When the gas-phase ion-pair dissociation e⁻ + PO₂H → PO₂⁻ + H⁺ + e⁻ is calculated with B2GP-PLYP-D3(BJ)//ωB97X-D3(BJ) (remark: not checked against measurements), the minimum energy thermochemically required for the reaction at 0 K is 13.61 eV. When the NiI + H⁺ + 2e⁻ channel in the electron ionization of gas-phase NiHI is calculated with PBE0-D3(BJ)//ωB97X-D3(BJ) (remark: not checked against measurements), the minimum energy thermochemically required for the reaction at 0 K is 15.81 eV. We ran B2GP-PLYP-D3(BJ)//ωB97X-D3(BJ) on the formation of the GaBr⁺/I⁻ ion pair in electron collisions with free GaBrI molecules (remark: not checked against measurements) and found that its minimum energy thermochemically required for the reaction at 0 K is 7.62 eV. When the gas-phase dissociative ionization e⁻ + Cu(acac)(SMe2) → Cu(acac)⁺ + Me2S + 2 e⁻ (acac: acetylacetonato) is calculated with r2SCAN-D4//ωB97X-D3(BJ) (remark: not checked against measurements; the double hybrid and the other functionals disagree), the minimum energy thermochemically required for the reaction at 0 K is 8.82 eV. We ran ωB97M-V//ωB97X-D3(BJ) on the electron-induced cleavage of a free C₂HF₅ molecule into neutral CF₃, the CHF₂⁺ fragment ion and 2 outgoing electrons (parent molecule: pentafluoroethane) and found that its minimum energy thermochemically required for the reaction at 0 K is 12.73 eV. We ran ωB97M-V//ωB97X-D3(BJ) on the InO⁺ (weakly bound adduct) + H + 2e⁻ channel in electron-impact ionization of gas-phase In(O)H (remark: not checked against measurements) and found that its minimum energy thermochemically required for the reaction at 0 K is 11.28 eV. When the Ag(CO) + Cl⁺ + 2e⁻ channel in the electron ionization of gas-phase AgCl(CO) is calculated with ωB97M-V//ωB97X-D3(BJ) (remark: not checked against measurements), the minimum energy thermochemically required for the reaction at 0 K is 17.26 eV. We ran CCSD(T)//ωB97X-D3(BJ) on dissociative electron capture by gaseous CH₃Cl to give CH₂Cl + H⁻ (remark: not checked against measurements) and found that its minimum energy thermochemically required for the reaction at 0 K is 3.49 eV. When the formation of the ReBr₃⁺/Br⁻ ion pair in electron collisions with free ReBr₄ molecules is calculated with B2GP-PLYP-D3(BJ)//ωB97X-D3(BJ) (remark: not checked against measurements), the minimum energy thermochemically required for the reaction at 0 K is 7.49 eV. When the ZnF + F⁺ + 2e⁻ channel in the electron ionization of gas-phase ZnF₂ is calculated with B2GP-PLYP-D3(BJ)//ωB97X-D3(BJ) (remark: not checked against measurements), the minimum energy thermochemically required for the reaction at 0 K is 22.45 eV. When the gas-phase dissociative electron attachment e⁻ + Fe(CO)4(NCMe) → Fe(CO)3(NCMe)⁻ + CO (NCMe: acetonitrile) is calculated with ωB97M-V//ωB97X-D3(BJ) (remark: not checked against measurements; the double hybrid and the other functionals disagree), the minimum energy thermochemically required for the reaction at 0 K is 0.42 eV. When the gas-phase ion-pair formation e⁻ + WF6(NMe3) → WF6⁻ + NMe3⁺ + e⁻ is calculated with PBE0-D3(BJ)//ωB97X-D3(BJ) (remark: not checked against measurements), the minimum energy thermochemically required for the reaction at 0 K is 4.99 eV. We ran CCSD(T)//ωB97X-D3(BJ) on the gas-phase dissociative electron attachment e⁻ + GeMe(NH2)3 → Ge(NH2)3⁻ + CH3 (remark: not checked against measurements) and found that its minimum energy thermochemically required for the reaction at 0 K is 1.84 eV. We ran PBE0-D3(BJ)//ωB97X-D3(BJ) on gas-phase dissociative attachment (e + Zr(NH₂)₃ → NH₂⁻ + Zr(NH₂)₂) (remark: not checked against measurements; a ground state's spin is unsure) and found that its minimum energy thermochemically required for the reaction at 0 K is 3.90 eV. We ran r2SCAN-D4//ωB97X-D3(BJ) on the gas-phase dissociative ionization e⁻ + MoCl2(OEt) → MoCl2 + OEt⁺ (rearranged) + 2 e⁻ (remark: not checked against measurements) and found that its minimum energy thermochemically required for the reaction at 0 K is 10.22 eV. We ran ωB97M-V//ωB97X-D3(BJ) on the gas-phase dissociative ionization e⁻ + BH2 → BH⁺ + H + 2 e⁻ (remark: not checked against measurements) and found that its minimum energy thermochemically required for the reaction at 0 K is 13.20 eV. We ran ωB97M-V//ωB97X-D3(BJ) on the gas-phase dissociative ionization e⁻ + BMe2Br → BMe2 + Br⁺ + 2 e⁻ (remark: not checked against measurements) and found that its minimum energy thermochemically required for the reaction at 0 K is 16.27 eV. When the gas-phase dissociative ionization e⁻ + AlMe(NHtBu) → AlMe + NHtBu⁺ (rearranged) + 2 e⁻ is calculated with PBE0-D3(BJ)//ωB97X-D3(BJ) (remark: not checked against measurements), the minimum energy thermochemically required for the reaction at 0 K is 7.69 eV. When the gas-phase ion-pair formation e⁻ + BBr3(SMe2) → BBr3⁻ + Me2S⁺ + e⁻ is calculated with PBE0-D3(BJ)//ωB97X-D3(BJ) (remark: not checked against measurements), the minimum energy thermochemically required for the reaction at 0 K is 8.40 eV. When the gas-phase dissociative ionization e⁻ + Se(SiH3)2 → Se(SiH3)⁺ + SiH3 + 2 e⁻ is calculated with PBE0-D3(BJ)//ωB97X-D3(BJ) (remark: not checked against measurements), the minimum energy thermochemically required for the reaction at 0 K is 12.29 eV. We ran PBE0-D3(BJ)//ωB97X-D3(BJ) on O-atom loss on electron ionization of gaseous ReO(OH) (products: Re(OH)⁺ + O + 2 e⁻) (remark: not checked against measurements) and found that its minimum energy thermochemically required for the reaction at 0 K is 14.22 eV. We ran PBE0-D3(BJ)//ωB97X-D3(BJ) on the gas-phase dissociative electron attachment e⁻ + AlCl3(NHMe2) → AlCl2(NHMe2)⁻ + Cl (remark: not checked against measurements) and found that its minimum energy thermochemically required for the reaction at 0 K is 4.03 eV. When Cl-atom loss on electron ionization of gaseous RuCl₃(OH) (products: RuCl₂(OH)⁺ + Cl + 2 e⁻) is calculated with r2SCAN-D4//ωB97X-D3(BJ) (remark: not checked against measurements), the minimum energy thermochemically required for the reaction at 0 K is 11.52 eV. We ran PBE0-D3(BJ)//ωB97X-D3(BJ) on electron-impact polar dissociation of MoBr gas to Br⁻ + Mo⁺ (remark: not checked against measurements) and found that its minimum energy thermochemically required for the reaction at 0 K is 7.13 eV. We ran CCSD(T)//ωB97X-D3(BJ) on the gas-phase dissociative ionization e⁻ + Ge(SH)3 → Ge(SH)2⁺ + SH + 2 e⁻ (remark: not checked against measurements) and found that its minimum energy thermochemically required for the reaction at 0 K is 10.29 eV. When the SiH₃O⁻ + Si DEA channel of gaseous Si(OSiH₃) is calculated with ωB97M-V//ωB97X-D3(BJ) (remark: not checked against measurements), the minimum energy thermochemically required for the reaction at 0 K is 2.06 eV. We ran PBE0-D3(BJ)//ωB97X-D3(BJ) on the formation of the Si(NH₂)⁺/H⁻ ion pair in electron collisions with free SiH(NH₂) molecules (remark: not checked against measurements) and found that its minimum energy thermochemically required for the reaction at 0 K is 9.42 eV. When the gas-phase ion-pair formation e⁻ + SiHMe2 → SiMe2⁺ + H⁻ + e⁻ is calculated with CCSD(T)//ωB97X-D3(BJ) (remark: not checked against measurements), the minimum energy thermochemically required for the reaction at 0 K is 9.91 eV. We ran CCSD(T)//ωB97X-D3(BJ) on the gas-phase ion-pair formation e⁻ + BeF2 → BeF⁺ + F⁻ + e⁻ (remark: not checked against measurements) and found that its minimum energy thermochemically required for the reaction at 0 K is 12.93 eV. We ran PBE0-D3(BJ)//ωB97X-D3(BJ) on the gas-phase dissociative electron attachment e⁻ + CF3CO → CF2CO⁻ (rearranged) + F (parent molecule: trifluoroacetyl radical) (remark: not checked against measurements) and found that its minimum energy thermochemically required for the reaction at 0 K is 2.52 eV. When the electron-induced cleavage of a free Sb(SiH₃)₃ molecule into neutral Sb(SiH₃)₂, the SiH₃⁺ fragment ion and 2 outgoing electrons is calculated with ωB97M-V//ωB97X-D3(BJ) (remark: not checked against measurements), the minimum energy thermochemically required for the reaction at 0 K is 10.53 eV. When the RhCl₂ + Cl⁺ + 2e⁻ channel in the electron ionization of gas-phase RhCl₃ is calculated with ωB97M-V//ωB97X-D3(BJ) (remark: not checked against measurements; a ground state's spin is unsure), the minimum energy thermochemically required for the reaction at 0 K is 14.93 eV.